Computed values

crystal	symmetry	system	theory	remark	result
Ta7Cu6	R-3m	-	HSEsol	-	near-Fermi-level density of states (DOS, window half-width ≈ 0.4 eV) 0.540 states/eV per atom
Sc2HfIn	P4/mmm	-	HSE06	-	computed E<sub>g</sub> 0.00 eV
Ge<sub>3</sub>RuSr(100) slab	I4mm	slab thickness = 11.1 Å	vdW-DF-cx	doubtful: it includes the strain energy of another functional's geometry	surface energy 1.14 J/m^2
NaAuC2	P4/mmm	(110) surface, 5.3 Å film	HSE06+BSE	-	lowest direct exciton binding energy 1.450 eV; energy of the first bright exciton 2.300 eV
AlO<sub>8</sub>ScV<sub>2</sub>	I-4m2	-	PBEsol	-	effective mass of electrons 1.26 m₀
BiGaGeTe<sub>4</sub>	C2/m	-	r2SCAN+rVV10	-	average volume per atom 29.9 Å³/atom
InPd<sub>6</sub>Sb	P-6m2	-	PBEsol	-	c<sub>33</sub> 282.3 GPa; c<sub>44</sub> 29.12 GPa; Poisson's ratio (Hill) 0.377; polycrystalline longitudinal elastic wave velocity v<sub>l</sub> 4.554 km s⁻¹; isotropic aggregate V<sub>S</sub> 2.023 km s⁻¹; Debye temperature from elastic constants 271.5 K
Ag<sub>2</sub>CaZn<sub>2</sub>	I4/mmm	v<sub>Zn</sub><sup>0</sup>, 25 atoms per supercell	optB86b-vdW	-	near-Fermi-level density of states (DOS, window half-width ≈ 0.4 eV) 0.456 states/eV per atom
AlNb<sub>6</sub>W	Pm-3	-	r2SCAN+D3(BJ)	-	near-Fermi-level density of states (DOS, window half-width ≈ 0.4 eV) 0.777 states/eV per atom
BaCa<sub>2</sub>Mg	C2/m	Y<sub>Ba</sub>, 1/8 substitution	PBEsol	-	substitution energy E<sub>sub</sub> 0.29 eV
ordered Cd<sub>0.5</sub>Hg<sub>0.5</sub>Se<sub>0.5</sub>Te<sub>0.5</sub>	P3m1	Cd<sub>Hg</sub><sup>0</sup> (next to 4 Te), 48-atom supercell, referenced to the pure elements	r2SCAN	-	E<sub>form</sub> -0.74 eV
monoclinic niobium ditelluride	C2/m	Na<sub>Nb</sub> (site 2 of 2), 1/9 substitution	r2SCAN	-	substitution energy E<sub>sub</sub> 1.66 eV
CrLaS<sub>3</sub>(010) slab	Pnma	slab thickness = 5.7 Å	PBEsol	-	net magnetic moment μ 0.60 μB per atom
Fe3Al	Fm-3m	Sc substituting for Al, 1 in 8	r2SCAN	-	near-Fermi-level density of states (DOS, window half-width ≈ 0.4 eV) 0.711 states/eV per atom; spin polarization around the Fermi energy -50.44 %; net μ<sub>spin</sub> per cell 59.65 μ_B; highest spin magnetic moment among all atomic sites 2.721 μ_B
ordered InP<sub>0.75</sub>As<sub>0.25</sub>	P3m1	P<sub>As</sub><sup>0</sup>, 32-atom supercell, referenced to the pure elements	r2SCAN+D3(BJ)	-	E<sub>form</sub> -0.03 eV
Fe<sub>4</sub>Ir<sub>3</sub>	I4/mmm	-	PBEsol	-	a-axis length 2.799 angstrom; c lattice constant 22.17 angstrom; D<sub>calc</sub> 15.29 g/cc; mean NN distance 2.465 angstrom; average bond length from Fe to its 12 closest atoms 2.585 angstrom
Cu2ZnAl2	P2/c	Ga substituting for Zn, 1 in 6	PBEsol	-	near-Fermi-level density of states (DOS, window half-width ≈ 0.4 eV) 0.222 states/eV per atom
SrCaY4O8	F-43m	-	OFR2	-	computed E<sub>g</sub> 4.11 eV
Ag<sub>2</sub>Cr<sub>2</sub>NiSe<sub>6</sub>	C2/m	Ni<sub>Cr</sub><sup>0</sup>, 33 atoms per supercell	r2SCAN	-	mean outward NN displacement Δr around the defect -0.072 angstrom; maximum displacement of a host atom from its unrelaxed position 0.149 angstrom
Se<sub>2</sub>Te	R-3m	freestanding sheet, 5 layers thick	TPSS	-	electron affinity 5.25 eV
MgBe2Se3	Cc	(010) surface, 5.8 Å film	revTPSS	-	ionization potential 5.72 eV
AlAs<sub>7</sub>Ga<sub>3</sub>In<sub>3</sub>	P1	-	r2SCAN+D4	-	computed largest gap near E<sub>F</sub> 0.579 eV; computed HOMO-LUMO gap 0.579 eV
Ca<sub>4</sub>F<sub>5</sub>H<sub>3</sub>	Pm	-	SCAN	doubtful: it includes the strain energy of another functional's geometry	E<sub>f</sub> -2.88 eV/atom
BaBr<sub>3</sub>I<sub>3</sub>Pb<sub>2</sub>	P-6	-	HSE06	-	average volume per atom 34.1 Å³/atom
Ti6PtTe2	P-62m	(10-10) surface, 6.2 Å film	HISS	-	computed E<sub>g</sub> 0.00 eV
SrCu2Se2	P-3m1	(11-20) surface, 8.2 Å film	rev-vdW-DF2	-	electron affinity 3.22 eV
Ga<sub>2</sub>Ir<sub>2</sub>LaSr(11-20) slab	P-3m1	slab thickness = 6.4 Å	HSEsol	doubtful: it includes the strain energy of another functional's geometry	surface energy 1.27 J/m^2
CuIn<sub>2</sub>S<sub>2</sub>Se<sub>2</sub>	C2	As<sub>Se</sub>, 1/10 substitution	HSE06	-	substitution energy E<sub>sub</sub> 0.40 eV
Ca<sub>6</sub>IrPd<sub>3</sub>Sr<sub>4</sub>	P1	-	HSE06	doubtful: it includes the strain energy of another functional's geometry	E<sub>f</sub> -0.42 eV/atom
TiSn2S2Se4	P-3m1	I substituting for Se (next to 3 Ti), 1 in 16	B3LYP	-	computed largest gap near E<sub>F</sub> 0.456 eV; computed HOMO-LUMO gap 0.000 eV
KNiRhCl6	P312	neutral Ni interstitial, 27-atom cell, from the pure elements	WC	doubtful: it includes the strain energy of another functional's geometry	E<sub>form</sub> 2.17 eV
AlIn<sub>2</sub>Se<sub>3</sub>	P1	-	MACE-MPA-0+D3(BJ) (machine-learned potential)	-	G<sub>H</sub> 14.30 GPa; Hill Young's modulus E<sub>H</sub> 35.81 GPa; Poisson's ratio (Hill) 0.252